With HSE, we obtain for A15 V3Ir (+1.2% isotropic strain within the (111) plane) a lowest optical phonon at the zone centre (negative if imaginary) of 145.3 cm⁻¹.